Calculated properties

Crystal; Space group; Case; Functional; Remark; Result
monoclinic HfO2; P21/c; Ti on Hf's site next to interstitial H, charge 0, C1 symmetry, local vibrational mode: the 3rd highest of 3, a bend or wag of H across its bond to O; PBEsol at r2SCAN's lattice; may lie within the host's longitudinal optical band; harmonic wavenumber 887 cm-1
SiO2(101) (α-cristobalite, 4.9 single silanols/nm²); -; "band of the skeletal bend at O bonded to C and Ru (mixed with the skeletal bend at Ru bonded to four O; one mode per cell) at the reacting site after the step O-Ru(C5H5)* + HCOOH → O-Ru(O2CH)* + CpH (earlier: RuCp2 binds at O-H and loses Cp as CpH), 1.6 nm² cell"; DFT (PBEsol); "such values missed their lab check in r2SCAN+rVV10; the product may have lower forms"; harmonic wavenumber 773 cm-1
amorphous InGaZnO4 surface carrying 6.9 × 10¹⁴ OH/cm²; -; "band of the rock of SiH3 bonded to O (mixed with the skeletal bend at SiH3 bonded to O; 2 modes per cell) at the reacting site after the step O-H* + SiH3(NiPr2) → O-SiH3* + HNiPr2, 1.2 nm² cell"; DFT (PBEsol); "such values missed their lab check in r2SCAN+rVV10; one small patch, and a learned potential made the glass; the product may have lower forms"; harmonic wavenumber (intensity-weighted mean) 694 cm-1
bare Mo(110); -; band of the Mo-C stretch of C bonded to three Mo, O and Ru (one mode per cell) at the reacting site after the step Ru(dmbd)(CO)3 → Ru(dmbd)(CO)2* + CO* (dmbd = 2,3-dimethylbutadiene), 1.1 nm² cell; r2SCAN+rVV10; "such values missed their lab check in r2SCAN+rVV10; the product may have lower forms"; "harmonic wavenumber 475 cm-1; harmonic wavenumber with D in place of H 479 cm-1"
Si(100)-(2×1), with one H on each dimer atom; -; "band of the antisymmetric deformation of CH3 bonded to C (mixed with the scissor of CH2 bonded to C and N; 15 modes per cell) at the reacting site after the step Si-H* + Hf(NEt2)4 → Si-Hf(NEt2)3* + HNEt2, 1.2 nm² cell"; r2SCAN+rVV10; the product may have lower forms; "harmonic wavenumber (intensity-weighted mean) 1469 cm-1; harmonic wavenumber with D in place of H 1059 cm-1"
hydroxylated alpha-Al2O3 (0001) carrying 15.3 × 10¹⁴ bridging OH/cm²; -; "band of the bend of OH bonded to two Al (the 2nd highest in wavenumber of 3 such; one mode per cell) at the reacting site after the step O-H* + O-Hf(OH)3* → (O)2Hf(OH)2* + H2O (earlier: HfCl4 binds at O-H and loses Cl as HCl, then H2O replaces the grafted group's Cl with OH, releasing HCl (three times)), 1.4 nm² cell"; r2SCAN+rVV10; "such values missed their lab check in r2SCAN+rVV10; the product may have lower forms"; "harmonic wavenumber 942 cm-1; harmonic wavenumber with D in place of H 710 cm-1"
bare buckled-dimer Ge(100)-p(2×2) surface; -; "band of the rock of CH2 bonded to C and N (mixed with the rock of CH3 bonded to C; the lower in wavenumber of 2 such; 4 modes per cell) at the reacting site after the step Hf(NEtMe)4 → Hf(NEtMe)3* + NEtMe*, 1.3 nm² cell"; rev-vdW-DF2; the product may have lower forms; harmonic wavenumber (intensity-weighted mean) 768 cm-1
β-phase Si3N4 (0001) surface with areal densities of 6.0 NH2/nm² and 6.0 NH/nm²; -; "band of the scissor of NH2 bonded to Si (the higher in wavenumber of 2 such; one mode per cell) at the reacting site before the step N-HfCl(NH2)2* + NH3 → N-Hf(NH2)3* + HCl (earlier: HfCl4 binds at N-H and loses Cl as HCl, then NH3 replaces the grafted group's Cl with NH2, releasing HCl (twice)), 1.5 nm² cell"; DFT (PBEsol); such values missed their lab check in r2SCAN+rVV10; harmonic wavenumber 1542 cm-1
clean Ru(0001) surface; -; band of the antisymmetric Ti-Cl stretch of Cl bonded to Ru and Ti (one mode per cell) at the reacting site before the step TiCl2* → TiCl* + Cl* (earlier: TiCl4 dissociates at its bond to Cl, then the fragment gives Cl to the face), 1.0 nm² cell; rev-vdW-DF2; such values missed their lab check in r2SCAN+rVV10; harmonic wavenumber 373 cm-1